Computed values

gas-phase reaction Fe(PF3)5 → Fe(PF3)4 + PF3
functional: ωB97M-V//PBE0-D3(BJ)
remark: this method missed its lab check
bond-breaking enthalpy at 298 K: 153.0 kJ mol⁻¹
G(products) − G(reactants) at 298 K and 1 bar: 86 kJ mol⁻¹
G(products) − G(reactants) at 500 K and 1 bar: 41 kJ mol⁻¹
G(products) − G(reactants) at 700 K and 1 bar: -3 kJ mol⁻¹

gas-phase reaction BCl2(NEt2) → BCl(NEt2) + Cl
functional: ωB97M(2)//PBE0-D3(BJ)
remark: not checked against measurements
bond-breaking enthalpy at 298 K: 506.8 kJ mol⁻¹

gas-phase reaction WOCl4(C2H4) → WOCl4 + C2H4
functional: ωB97M(2)//PBE0-D3(BJ)
remark: this method missed its lab check; a ligand is only loosely held
bond-breaking enthalpy at 298 K: 27.5 kJ mol⁻¹

the gas-phase reaction MoOBr4 → MoOBr3 + Br
functional: CCSD(T)//PBE0-D3(BJ)
bond-breaking enthalpy at 298 K: 128.0 kJ mol⁻¹

gas-phase reaction Hf(OMe)3(SMe) → Hf(OMe)3 + SMe
functional: r2SCAN-D4//PBE0-D3(BJ)
remark: not checked against measurements
bond-breaking enthalpy at 298 K: 356.1 kJ mol⁻¹

gas-phase reaction MoI3 → MoI2 + I
functional: CCSD(T)//PBE0-D3(BJ)
bond-breaking enthalpy at 298 K: 252.3 kJ mol⁻¹

gas-phase reaction GaMe2(OSiH3) → GaMe(OSiH3) + Me
functional: r2SCAN-D4//PBE0-D3(BJ)
remark: not checked against measurements
bond-breaking enthalpy at 298 K: 288.4 kJ mol⁻¹

gas-phase reaction Te(tBu)Cl → TeCl + tBu
functional: CCSD(T)//PBE0-D3(BJ)
remark: spin-orbit coupling is treated only roughly
bond-breaking enthalpy at 298 K: 214.1 kJ mol⁻¹